DFT results

Compound  Symmetry  System  Functional  Remark  Result
Cs3PS3  #160  +1.5% uniaxial strain along [1-100], other dimensions held  r²SCAN  -  energy difference ΔE with respect to the unstrained lattice 0.474 meV atom⁻¹; σ (uniaxial, tension positive) 0.285 GPa
PtAu4  #87  +1.5% biaxial strain in the (100) plane  EAM (force field)  -  energy difference ΔE with respect to the unstrained lattice 2.925 meV atom⁻¹; half-trace of the in-plane stress tensor (compression negative) 1.649 GPa
AgBi3S6  #2  -0.8% uniaxial strain along [010]  optPBE-vdW  -  energy difference ΔE with respect to the unstrained lattice 0.312 meV atom⁻¹; σ (uniaxial, tension positive) -0.494 GPa
GeSi7  P-4m2  -4.5% uniaxial strain along [001], other dimensions held  r2SCAN+rVV10  -  energy difference ΔE with respect to the unstrained lattice 21.53 meV atom⁻¹; σ (uniaxial, tension positive) -7.718 GPa
RbTaF6  #225  +2% uniaxial strain along [001], other dimensions held  SG4  -  energy difference ΔE with respect to the unstrained lattice 0.220 meV atom⁻¹; σ (uniaxial, tension positive) 0.488 GPa
MgCN2  P63/mmc  -2.4% uniaxial strain along [1-100]  GGA-PBEsol  -  energy difference ΔE with respect to the unstrained lattice 2.731 meV atom⁻¹; σ (uniaxial, tension positive) -3.201 GPa
delafossite AgAlO2  R-3m  +1.5% shear strain between [0001] and [11-20]  r²SCAN  -  energy difference ΔE with respect to the unstrained lattice 0.134 meV atom⁻¹; σ_shear 0.263 GPa
zinc blende CdSe  -  -2% biaxial strain in the (110) plane  PET-OMat-S (machine-learned potential)  -  energy difference ΔE with respect to the unstrained lattice 5.424 meV atom⁻¹; half-trace of the in-plane stress tensor (compression negative) -1.465 GPa
L12 Pt3Ag  #221  +0.8% biaxial strain in the (001) plane  EAM (force field)  -  energy difference ΔE with respect to the unstrained lattice 1.293 meV atom⁻¹; half-trace of the in-plane stress tensor (compression negative) 1.690 GPa
Zr4Mo4Al3Ga  #38  -2.4% biaxial strain in the (001) plane  GGA-PBEsol  doubtful  energy difference ΔE with respect to the unstrained lattice 19.38 meV atom⁻¹
NaAlSe2  #15  +0.8% biaxial strain in the (001) plane  r²SCAN  -  energy difference ΔE with respect to the unstrained lattice 0.270 meV atom⁻¹; half-trace of the in-plane stress tensor (compression negative) 0.217 GPa
Bi2O2Se  I4/mmm  +3% biaxial strain in the (110) plane, other dimensions held  SCAN+rVV10  -  energy difference ΔE with respect to the unstrained lattice 18.44 meV atom⁻¹; half-trace of the in-plane stress tensor (compression negative) 5.235 GPa
ordered GaTe0.75Se0.25  #6  +3% shear strain between [100] and [010]  PBEsol+D3(BJ)  -  energy difference ΔE with respect to the unstrained lattice 2.303 meV atom⁻¹; σ_shear 0.917 GPa
TiMo7  #123  -3% biaxial strain in the (001) plane  EAM (force field)  -  energy difference ΔE with respect to the unstrained lattice 38.95 meV atom⁻¹; half-trace of the in-plane stress tensor (compression negative) -13.10 GPa
kesterite Cu2ZnSnSe4  #82  -0.5% biaxial strain in the (100) plane  r2SCAN+rVV10  -  energy difference ΔE with respect to the unstrained lattice 0.263 meV atom⁻¹; half-trace of the in-plane stress tensor (compression negative) -0.370 GPa
Si2N2O  Cmc21  -4.5% biaxial strain in the (010) plane, other dimensions held  GGA-PBEsol  -  energy difference ΔE with respect to the unstrained lattice 48.64 meV atom⁻¹; half-trace of the in-plane stress tensor (compression negative) -14.79 GPa